Computed values

According to DFT (r2SCAN), the point defect In$_\text{i}^{0}$ in Zr$_6$RuIn [R$\bar{3}$, rhombohedral] (supercell size: 32 atoms) has a largest shift of a host atom of 2.463 Å. At the hybrid DFT (HSE06) level, RbSO2H [C2/m] shows a computed widest gap near the Fermi level of 4.676 eV and a computed gap between filled and empty levels of 4.676 eV. According to TASK, the Ca$_2$CdAsSb (100) surface [Cmc2$_1$, orthorhombic] (6.6 Å slab) has an ionization energy of 3.9 eV. At the DFT (r2SCAN) level, a neutral La vacancy in BaLa2O4 [Cmcm] (28-atom cell, from the pure elements) shows a defect formation energy of 12.3 eV. At the DFT (r2SCAN) level, the In$_2$BiO$_5$ (110) surface [C2/c, monoclinic] (10.0 Å slab) (remark: doubtful: the cells may differ in a second way, such as a distortion that only some of them made, so their differences needn't come from the stated change) shows an electron affinity of 5.3 eV. At the hybrid DFT (HSE06) level, In$_3$Al$_3$GaP$_2$As$_5$ [Cm, monoclinic] shows a bulk modulus of 70 GPa. According to HSE03, the Ti$_2$Pd$_2$GaBi (110) surface [I$\bar{4}$2d, tetragonal] (4.3 Å slab) has an electron affinity of 4.2 eV. At the mBEEF level, the point defect V$_\text{N}^{0}$ (next to 1 In, 3 Sc and 2 Y) in Y$_2$Sc$_3$InN$_6$ [P2/m, monoclinic] (24 atoms per supercell, pure elements as reference) (remark: doubtful: it includes the strain energy of another functional's geometry) shows a defect formation energy of 3.3 eV. At the DFT (PBEsol) level, the Sr$_3$Pd$_2$Ge$_4$ (001) surface [C2/m, monoclinic] (17.5 Å slab) shows a computed band gap of 0.0 eV. At the HSE06+D3 level, a sheet of Sn4TeS7 [P3m1] (2 layers) (remark: doubtful) shows an ionization energy of 6.8 eV. At the r2SCAN+D3(BJ)-ATM level, the GaAlAsSb (010) surface [Pmm2, orthorhombic] (10.5 Å slab) shows a computed band gap of 0.7 eV. At the DFT (PBEsol) level, the point defect Co$_\text{Pt}^{0}$ (site 2 of 5) in MoCoPt$_{14}$ [P4/mmm, tetragonal] (32 atoms per supercell, pure elements as reference) shows a defect formation energy of 0.3 eV.